Computed values

| crystal | symmetry | case | theory | remark | result |
|---|---|---|---|---|---|
| gas-phase negative-ion formation process MnCl + e⁻ → Cl⁻ + Mn | - | - | CCSD(T)//ωB97X-D3(BJ) | not checked against measurements | reaction threshold energy from thermochemistry at 0 K -0.06 eV |
| freestanding (011)-oriented Hf$_{0.5}$Zr$_{0.5}$O$_{2}$ thin film 8 cation layers thick, cut from the ferroelectric orthorhombic Pca2_1 phase | - | polar axis c, Hf and Zr in alternate planes, with 3 × (O replaced by NH) on each face per 37 Å² cell | r2SCAN+rVV10 | not checked against measurements; it may have no barrier to the lower form; only metastable | layer-resolved ECoN, cation layer 7 from the positive (P+) polar surface 6.7; layer-resolved ECoN, cation layer 8 from the positive (P+) polar surface 5.3 |
| freestanding (011)-oriented HfO$_{2}$ thin film 10 cation layers thick, cut from the ferroelectric orthorhombic Pca2_1 phase | - | polar axis c, bare | one-shot HSE06 on r2SCAN+rVV10 orbitals and geometries | this method missed its lab check; it may have no barrier to the lower form; only metastable; the k-mesh can miss a band edge | bulk-referenced IP on the positive side of the polarization 5.72 eV; ionisation energy from the bulk band edge (polarisation's negative face) 8.65 eV |
| diamond cubic Si | Fd-3m | N on Si's site next to a vacancy of Si, net spin 0 μB at charge +1 and 1 μB at charge 0 | r²SCAN | - | configuration-coordinate difference ΔQ between the q = +1 and q = 0 equilibrium geometries 3.32 amu^½ Å; largest atomic displacement between the +1 and 0 charge states 0.32 Å |
| monoclinic ZrO$_{2}$(001) ALD starting surface with 7.5 bridging hydroxyls (OH) per nm² | - | reaction O-H* + Zr(NEtMe)4 → O-Zr(NEtMe)3* + HNEtMe (first ligand exchange), 1.07 nm² cell | r2SCAN+rVV10 | crowded by its periodic images | ZPE contribution to the surface reaction barrier E$_{a}$, referenced to the adsorbed reactant -0.08 eV; zero-point energy correction to the transition-state energy relative to the separated reactants -0.07 eV |
| wurtzite GaN | P63mc | Ni on Ga's site, charge 0, spin 3/2, about C3v symmetry, nucleus: N with 4 Ga at 1.95 to 1.96 Å, 4.9 Å from the atom with the most spin, mean of 6 alike | r2SCAN on HSE06 geometries | - | ¹⁴N nuclear quadrupole coupling constant -0.07 MHz; N↑ − N↓ in the atom's Voronoi cell 0.014 electrons |
| amorphous TiO$_{2}$ with 4.1 OH per 100 Å² of surface | - | reaction MoCl5 → MoCl4* + Cl* at a full inhibitor layer of trimethoxy(propyl)silane (bound by Si(nPr)(OMe)3 + H* → SiC5H13O2* + CH4O; 2.0 per nm²), 1.46 nm² cell, gas at 10 Pa | transition-state theory on r2SCAN+rVV10 | not checked against measurements; from a constrained structure, not a true saddle; one patch of a glass that a learned potential made; the true top may be higher; with estimated vibrations | log10 of the pre-exponential factor for the reaction from the adsorbed state in s⁻¹ at 400 °C 11.2; log10 of the forward rate constant from the adsorbed state (s⁻¹) at 400 °C 12.1; log10 of the rate constant of the reverse reaction in s⁻¹ at 400 °C 8.2; log10 of the forward rate per site in s⁻¹ at 400 °C, ignoring the reverse reaction 3.9 |
| clean TiN(100) | - | reaction [C4H7O]* + HfCl4 → Cl* + [C4H7O]HfCl3* at a full inhibitor layer of butanal (bound by butanal → C4H7O* + ½ H2; 5.6 per nm²), less one molecule per cell,, 1.78 nm² cell | r2SCAN+rVV10 | not checked against measurements; from a constrained structure, not a true saddle; the top may be a constrained point on the way into the layer | E$_{TS}$ relative to the separated reactants -0.32 eV |
| a-InGaZnO$_{4}$ obtained at a quenching rate of 3 K ps⁻¹ | - | Ga atom (bonded to 4 O; 3.20 Å from the defect) at an O vacancy holding one H (charge +1; as H on metal; the missing O was bonded to 2 In, 1 Ga and 1 Zn; nearest metals In at 2.1 Å, Zn at 2.2 Å, Ga at 2.2 Å, In at 2.8 Å and Ga at 3.3 Å) | HSE06 on r2SCAN geometries | such values missed their lab check; a learned potential made the glass; includes a lasting rearrangement of the glass; the sign means little, as η is near 1 | ⁷¹Ga QCC (C_Q) 23.0 MHz |
| clean (0001)-oriented ruthenium surface | - | one impact of a neutral 25 eV H atom, incident along the normal, aimed at a point 0.1 Å from the highest Ru atom, on a line that passes 0.10 Å from Ru at the top and 1.48 Å from Ru 2.0 Å below the top, slab at 0 K | r2SCAN molecular dynamics | not checked against measurements; the pseudopotentials make the closest collision's repulsion too high; one trajectory, not a mean; leaves out the loss to the electrons, which may be larger | number of substrate bonds left broken 0.00 |
| H-saturated 4H-SiC(0001) | - | reaction SiCl2(g) + H* → SiHCl2* (insertion in a surface bond) at a surface Si atom, 0.98 nm² cell | transition-state theory on ωB97M-V//r2SCAN+rVV10 | not checked against measurements | log10 of the reaction rate per free site in s⁻¹ from the gas at 1 Torr and 1100 °C -0.8; log10 of the reaction rate per free site in s⁻¹ from the gas at 1 Torr and 1350 °C -0.4; log10 of the reaction rate per free site in s⁻¹ from the gas at 1 Torr and 1600 °C 0.0 |
| bare (111)-oriented rhodium surface | - | Co atom (in C10H10Co2O4; bonded to 4 C, and to 3 Rh of the surface) of reacted dicobalt hexacarbonyl tert-butylacetylene (split into C10H10Co2O4 (on Rh) and 2 × CO (on Rh)), coverage 1.01 per nm² | PBEsol ΔSCF on r2SCAN+rVV10 geometries | not checked against measurements; other products may be lower; less sure for a transition metal in a compound | core-level Co 2p3/2 binding-energy shift (relative to Co bonded to 5 C and Co in gaseous CCTBA, after adding the adsorbate-free surface's work function) -2.73 eV |